Calculated properties

crystal  system  functional  remark  result
ZrSSe stacked AbC BaC on a ZrS2 layer, its Se side down and S side up (Se-Zr-S)  bottom-up stacking notation, uppercase anions, strained into a commensurate 1×1 cell  optB86b-vdW  not checked against measurements  absolute VBM position (referenced to the vacuum above) -5.909 eV; conduction band minimum relative to the top vacuum level -5.476 eV
an antiparallel bilayer of MgBr2 on GaSe in AbbA BaC stacking  sites lettered from the bottom, anions in capitals, strained to a common lattice  r2SCAN+rVV10  not checked against measurements  valence band maximum with respect to the top-side vacuum level, at 0.21 of the Γ→K distance -5.907 eV; VBM weight on layer 1 from the bottom 97 %; VBM weight on layer 2 from the bottom 3 %; EC(Γ) − E_vac,top -3.546 eV; layer 1 character of the conduction-band minimum (bottom layer = 1) 98 %; layer 2 character of the conduction-band minimum (bottom layer = 1) 2 %
bilayer of MoSiGeN4 (N-Si-N-Mo-N-Ge-N from the bottom) on MoSiGeN4 (N-Ge-N-Mo-N-Si-N from the bottom) in AbBcBbA BcCaCcB stacking  registry given bottom first, anions in caps  HSE06 on r2SCAN+rVV10 geometries  not checked against measurements  valence band maximum at the Γ point with respect to the top-surface vacuum level -6.018 eV; VBM weight on layer 1 from the bottom 96 %; VBM weight on layer 2 from the bottom 4 %; conduction band minimum at K relative to the top vacuum level -4.296 eV; layer 1 character of the conduction-band minimum (bottom layer = 1) 0.00 %; layer 2 character of the conduction-band minimum (bottom layer = 1) 100 %
a bilayer of HfSSe (S-Hf-Se from the bottom) in AbC AcB stacking  sites lettered from the bottom, anions in capitals  optB86b-vdW  not checked against measurements  absolute VBM position (referenced to the vacuum above) -5.816 eV; conduction band minimum relative to the top vacuum level -5.189 eV
a bilayer of PtSSe (S-Pt-Se from the bottom) on PtSSe (Se-Pt-S from the bottom) in AcB CbA stacking  sites lettered from the bottom, anions in capitals  rev-vdW-DF2  not checked against measurements  absolute VBM position (referenced to the vacuum above) -5.287 eV; conduction band minimum relative to the top vacuum level -4.515 eV
AgLaP2Se6 (monolayer, CuInP2S6-type)  relaxed from a polar start, dipole down  r²SCAN  not checked against measurements  absolute VBM position (referenced to the vacuum above) -6.177 eV; conduction band minimum relative to the top vacuum level -4.019 eV
CuInP2Se6 (monolayer, CuInP2S6-type)  +1% in-plane biaxial strain, relaxation started from the polar phase, upward polarization  LDA  not checked against measurements  absolute VBM position (referenced to the vacuum above) -5.612 eV; conduction band minimum relative to the top vacuum level -4.671 eV
heterostructure of monolayer WS2 on polar monolayer α-In2Se3  √7×√7 on 2×2 cells, rotated by 19°, the polar layer strained to fit, the polar layer's dipole towards WS2, which lies on its fourfold side  rev-vdW-DF2 with spin-orbit coupling  not checked against measurements  valence band maximum relative to the vacuum above (at 0.82 of the way from Γ to M in the supercell's folded zone) -5.512 eV; VBM weight on layer 1 from the bottom 100 %; VBM weight on layer 2 from the bottom 0.00 %; vacuum-aligned CBM (top-surface vacuum, supercell Γ) -4.761 eV; layer 1 character of the conduction-band minimum (bottom layer = 1) 88 %; layer 2 character of the conduction-band minimum (bottom layer = 1) 12 %
SnSSe stacked AbC BaC on a ZrS2 layer, its Se side down and S side up (Se-Sn-S)  bottom-up stacking notation, uppercase anions, strained into a commensurate 1×1 cell  rev-vdW-DF2  not checked against measurements  absolute VBM position (referenced to the vacuum above) -6.354 eV; conduction band minimum relative to the top vacuum level -5.791 eV
a 6-layer stack of WS2 in AbA CaC AbA CaC AbA BcB stacking  sites lettered from the bottom, anions in capitals  rev-vdW-DF2  not checked against measurements  absolute VBM position (referenced to the vacuum above) -5.427 eV; conduction band minimum relative to the top vacuum level -4.372 eV
bilayer of GaSe-type Ga2SSe (S-Ga-Ga-Se from the bottom) on GaS in AbbA CaaC stacking  bottom-up stacking notation, uppercase anions, strained into a commensurate 1×1 cell  rev-vdW-DF2  not checked against measurements  absolute VBM position (referenced to the vacuum above) -5.831 eV; conduction band minimum relative to the top vacuum level -3.992 eV
antiparallel heterostructure with CdI2-type ZnCl2 as the upper layer and HfS2 as the lower layer, AbC AcB stacked  bottom-up stacking notation, uppercase anions, strained into a commensurate 1×1 cell  r2SCAN+rVV10  not checked against measurements  valence band maximum at the Γ point with respect to the top-surface vacuum level -6.566 eV; VBM weight on layer 1 from the bottom 100 %; VBM weight on layer 2 from the bottom 0.00 %; M-point conduction-band minimum (CBM) measured from the upper-surface vacuum level -5.089 eV; layer 1 character of the conduction-band minimum (bottom layer = 1) 100 %; layer 2 character of the conduction-band minimum (bottom layer = 1) 0.00 %